Within r2SCAN+rVV10, one H2 molecule in amorphous phase of Na2Si2O5 (at one cell's bottleneck, in a ring of 2 Na, 5 Si and 7 O atoms, centred 1.1 Å from the nearest atom of the undisturbed glass, closest contact H to O 2.15 Å) (remark: a learned potential made the glass; bonds of the glass change; one of the path's saddles is unconfirmed, so the barrier may be too low) is found to have a hopping distance for the barrier crossing of 2.9 Å, a max net atomic shift over the hop (glass atoms only) of 0.2 Å, a single-hop migration barrier from the shallower site (coarser settings) of 0.13 eV and a single-hop migration barrier from the deeper site (coarser settings) of 0.27 eV.